rev-vdW-DF2 gives the cross-layer F_SV_S complex in suspended monolayer 2H-MoS2 (remark: not checked against measurements) a binding energy of the complex (energy released on pairing) for neutral defects of 0.30 eV.
r2SCAN+rVV10 gives (Ru_WV_Se) pair in suspended monolayer 2H-WSe2 (remark: not checked against measurements) a binding energy of the complex (energy released on pairing) for neutral defects of 1.27 eV.